{"formula": "Ti4Fe3Cu", "sg": "No. 123", "xc": "r²SCAN", "interband ε2 (0.5 eV)": 45, "interband ε2 (0.75 eV)": 34, "interband ε2 (1 eV)": 27, "interband ε2 (1.25 eV)": 23, "interband ε2 (1.5 eV)": 24, "interband ε2 (2 eV)": 21}
{"formula": "MgHf2Ti", "sg": "P4/mmm", "xc": "r²SCAN", "interband ε2 (3 eV)": 14, "interband ε2 (5 eV)": 7.0}
{"formula": "La12ZnAl3", "sg": "No. 123", "xc": "r²SCAN", "interband ε2 (3 eV)": 8.3, "interband ε2 (5 eV)": 6.7}
{"formula": "ScPdAuIn", "sg": "No. 216", "xc": "r²SCAN", "interband ε2 (0.5 eV)": 87, "interband ε2 (0.75 eV)": 27, "interband ε2 (1 eV)": 35, "interband ε2 (1.25 eV)": 27, "interband ε2 (1.5 eV)": 13, "interband ε2 (2 eV)": 6.3}